Simulation summary

compound, case, method, remark, "O 1s binding energy shift without final-state effects, relative to the O average in the defect-free film [eV]", initial-state O 1s core-level binding energy shift relative to the same atom in the defect-free structure [eV]
a-InGaZnO₄, "O atom (bonded to 3 In; 2.83 Å from the defect) at an O vacancy (charge 0; the missing O was bonded to 2 In and 1 Ga; nearest metals Ga at 1.7 Å, In at 1.9 Å, In at 2.7 Å, In at 3.5 Å and In at 3.6 Å)", r²SCAN, not checked against measurements; a learned potential made the glass; with the core hole its sign may differ, -0.29, 0.23